Calculated properties

Within HSE06, rhombohedral KNa2Au3P2 [R-3m, No. 166] is found to have an E_f of -0.47 eV atom⁻¹.
Within PBEsol, a neutral Mn vacancy (V_Mn) in tetragonal YMn2Al2C [P4/mmm, No. 123] (24-atom cell, chemical potentials of the pure elements) (remark: doubtful) is found to have a ΔEf of 2.04 eV.
a (0 0 1)-oriented monoclinic Mg2Pd2Ga3 surface [C2/m, No. 12] (6.2 Å slab) was studied in r2SCAN, where its γ_surf equals 1.40 J m-2.
Within PBEsol, a neutral Ru-on-Na antisite (Ru_Na) in trigonal Na2RuF6 [P-31m, No. 162] (27-site supercell) is found to have an electronic DOS in a window of about ±0.4 eV centered on the Fermi energy of 0.465 states/eV per atom, a spin polarization P close to the Fermi level of -85.79 %, a total magnetization of the cell of 5 μ_B and a largest atomic spin magnetic moment of 0.946 μ_B.
Within r2SCAN+D3(BJ), Ir substituting for Nb (site 2 of 2) in NbSe2 [P63/mmc] (1 in 12) (remark: doubtful) is found to have a ΔE_sub of 2.23 eV.
Within rVV10, a neutral Pt interstitial (Pt_i) in trigonal HfTiPtS6 [P3m1, No. 156] (36-atom cell, chemical potentials of the pure elements) is found to have a ΔEf of 0.72 eV.
Within r2SCAN, tetragonal IrRh8 [I4/mmm, No. 139] is found to have a cell volume per atom of 13.8 Å3/atom.
Within rev-vdW-DF2, cubic Mn2CoSn [F-43m, No. 216] (remark: doubtful) is found to have an electronic DOS in a window of about ±0.4 eV centered on the Fermi energy of 0.961 states/eV per atom, a spin polarization P close to the Fermi level of 54.99 % and a largest atomic spin magnetic moment of 2.877 μ_B.
Within r2SCAN, a neutral Cu vacancy in Cu2In3 [P-3m1] (30-atom cell) is found to have a mean outward NN displacement Δr around the defect of -0.050 Å and a largest host-atom relaxation distance of 0.148 Å.
Within r2SCAN, the (001) surface of BaPt4Si4 [I4/m] (6.9 Å film) is found to have a work function φ of 4.08 eV.
Within MS-B86bl, O substituting for N (site 2 of 3) in In6N3PAs2 [Cm] (1 in 9) (remark: doubtful: it includes the strain energy of another functional's geometry) is found to have a ΔE_sub of -2.62 eV.
monoclinic FeCoPd4Ni5 [Cm, No. 8] was studied in HSE06 (remark: doubtful: the cells may be in different spin or electronic states, so their differences needn't come from the stated change), where its cell volume per atom equals 13.2 Å3/atom.
Within r2SCAN, B at the S position (B_S) in monoclinic SO3 [P2_1/c, No. 14] (substituted fraction x = 1/8) is found to have a total magnetization of the cell of 3 μ_B and a largest atomic spin magnetic moment of 1.075 μ_B.
Within rev-vdW-DF2, a neutral In-on-Ir antisite in IrInO4 [P2/c] (24-atom cell) is found to have an electronic DOS in a window of about ±0.4 eV centered on the Fermi energy of 0.578 states/eV per atom.
A neutral Hf vacancy (V_Hf) (site 2 of 3) in trigonal Hf3S4Te2 [P3m1, No. 156] (36-atom cell, chemical potentials of the pure elements) was studied in r2SCAN (remark: doubtful: it includes the strain energy of another functional's geometry), where its ΔEf equals 7.81 eV.
Experimentally, undoped LiTaO3 (R3c) has a band gap of 4.7 eV. Rh at the Ta position (Rh_Ta) in LiNbO3-type LiTaO3 (substituted fraction x = 1/8) was studied in r2SCAN, where its calculated widest DOS gap near the Fermi level EF equals 1.486 eV and its calculated highest occupied to lowest unoccupied eigenvalue gap equals 0.000 eV.
monoclinic Ba7YAu2Ga2 [Cm, No. 8] (pair in the middle configuration) was studied in r2SCAN, where its shortest Y–Y distance equals 5.023 Å.
Cl at the C position (Cl_C) in cubic AgBC4N4 [P-43m, No. 215] (substituted fraction x = 1/12) was studied in HSE06, where its calculated widest DOS gap near the Fermi level EF equals 3.040 eV, its calculated highest occupied to lowest unoccupied eigenvalue gap equals 3.040 eV, its total magnetization of the cell equals 1 μ_B and its largest atomic spin magnetic moment equals 0.608 μ_B.
a (1 1 0)-oriented tetragonal HfZr2TiN4 surface [P4mm, No. 99] (4.5 Å slab) was studied in r2SCAN, where its electronic DOS in a window of about ±0.2 eV centered on the Fermi energy equals 0.487 states/eV per atom.
Within PBEsol, γ-MoC is found to have a cell volume per atom of 10.2 Å3/atom.
Within HSE06, rhombohedral TaIr3 [R-3m, No. 166] (remark: doubtful: it includes the strain energy of another functional's geometry) is found to have an E_f of -0.85 eV atom⁻¹.
Within r2SCAN, In at the Al position (In_Al) in MoSi2-type Au2Al (substituted fraction x = 1/9) is found to have a unit-cell edge length a of 3.368 Å, a c-axis lattice parameter of 8.824 Å, a ⟨d⟩ from the doped site to its 14 NNs of 3.014 Å and a ΔV/V (per-atom volumes) of 1.899 %.
Experimentally, undoped La3NbO7 (phase not stated) has a band gap of 3.9 eV (powder). Sr at the La position (Sr_La) (6-fold site) in weberite-type La3NbO7 [Pnma, No. 62] (substituted fraction x = 1/12) was studied in RS-DDH (remark: doubtful: the k-mesh, or the interpolation on it, may be too coarse), where its calculated widest DOS gap near the Fermi level EF equals 4.149 eV and its calculated highest occupied to lowest unoccupied eigenvalue gap equals 0.136 eV.
A neutral Rb interstitial in Cs2RbAlCl6 [Fm-3m] (30-atom cell, from the pure elements) was studied in N12 (remark: doubtful: it includes the strain energy of another functional's geometry), where its ΔEf equals 1.63 eV.
Within r2SCAN, a neutral Te vacancy (V_Te) (next to 2 Hf and 1 Zr) in a sheet of HfZrS2Te2 (36-site supercell) is found to have a distance between the outermost atomic planes of 3.718 Å, a mean outward NN displacement Δr around the defect of 0.386 Å and a largest host-atom relaxation distance of 0.423 Å.
Within HSE06, N substituting for C (next to 6 Hf) in Hf2Ta4C5 [C2/m] (1 in 15) is found to have a ΔE_sub of -1.47 eV.
A neutral Ta vacancy in Ca2TaPt3Si4 [P-4m2] (40-atom cell) was studied in PBEsol, where its electronic DOS in a window of about ±0.4 eV centered on the Fermi energy equals 0.444 states/eV per atom.
Within r2SCAN, BaSrCd2Hg2 [Imm2] is found to have a cell volume per atom of 28.9 Å3/atom.
Within r2SCAN+rVV10, a (1 0 0)-oriented monoclinic CuNiO2 surface [C2/m, No. 12] (4.8 Å slab) (remark: doubtful) is found to have an electron affinity (EA) of 4.54 eV.
A (0001) film of Mn2Ga2Si (about 10 Å thick (on the ordered crystal's own axes), with In for the outermost Ga) was studied in r2SCAN, where its magnetic moment equals 1.24 μB/atom.
Within MACE-MPA-0 (machine-learned potential), CrWCN [P3m1] is found to have a cell volume per atom of 9.3 Å3/atom.
Within r2SCAN, tetragonal PdPtGe [I-4m2, No. 119] is found to have an electronic DOS in a window of about ±0.2 eV centered on the Fermi energy of 0.271 states/eV per atom and an average Fermi velocity of 10.06 10⁵ m/s.